DFT results

the (100) CrPdO4 surface [No. 65] (9.4 Å slab) was studied in TM, where its density of states within about 0.2 eV of the Fermi level equals 0.391 states/eV per atom, its spin polarisation near the Fermi level equals 74.21 % and its largest spin moment on one atom equals 1.840 μB.
The neutral N vacancy (next to 2 Ti and 4 Zr) in Ti2Zr3Hf3N8 [No. 8] (48-atom supercell, referenced to the pure elements) was studied in HSE06 (remark: doubtful: it includes the strain energy of another functional's geometry), where its formation energy equals 3.06 eV.
the (10-11) Ni6HfGe6 surface [No. 191] (3.8 Å slab) was studied in BEEF-vdW, where its calculated band gap equals 0.00 eV.
CuAuYSi2 [No. 119] was studied in HSE06 (remark: doubtful: it includes the strain energy of another functional's geometry), where its formation energy equals -0.64 eV/atom.
BiAuSrSe3 [No. 11] was studied in PET-MAD-S 1.6+D3(BJ) (machine-learned potential), where its formation energy equals -0.95 eV/atom.
the (100) NiMg4O5 surface [No. 12] (4.3 Å slab) was studied in PBEsol, where its work function equals 4.29 eV.
The (001) surface of Ta4Pd [Fmmm] (11.1 Å film) was studied in r2SCAN, where its work function equals 4.98 eV.
PtK2RbO4 [No. 119] was studied in MACE-MPA-0 (machine-learned potential), where its volume equals 20.0 Å³/atom.
Within r2SCAN, Li substituting for Cu (site 1 of 2) in ZnCu6Ni [No. 123] (site fraction 1/24) is found to have a substitution energy of -0.05 eV.
Within PBEsol, the (11-20) Zn3La2Mg3 surface [No. 160] (5.0 Å slab) is found to have a surface energy of 0.99 J/m2.
Au substituting for Ga in chalcopyrite silver gallium diselenide (site fraction 1/8) was studied in HSE06 (remark: doubtful), where its net spin moment of the cell equals 0.000 μB.
Within PBEsol, NiFe3Si4 [No. 146] is found to have a density of states within about 0.4 eV of the Fermi level of 0.613 states/eV per atom, a spin polarisation near the Fermi level of -34.25 % and a largest spin moment on one atom of 0.652 μB.
An atomically thin sheet of BiCaBS4 [No. 12] (layer number N = 1) was studied in HISS+SOC, where its ionization potential equals 7.03 eV.
Al2Ir3Y [No. 191] was studied in PET-OMat-S (machine-learned potential), where its shear modulus (Hill average) equals 85.07 GPa, its Young's modulus (Hill average) equals 219.1 GPa, its elastic constant C11 equals 281.9 GPa, its elastic constant C12 equals 100.2 GPa, its elastic constant C13 equals 122.2 GPa and its elastic constant C33 equals 297.1 GPa.
Within PBEsol, the (001) Cu2ScSi surface [No. 63] (12.6 Å slab) is found to have a density of states within about 0.2 eV of the Fermi level of 0.349 states/eV per atom.
AgF2H [No. 166] was studied in LDA, where its calculated widest gap near the Fermi level equals 1.133 eV and its calculated gap between filled and empty levels equals 1.133 eV.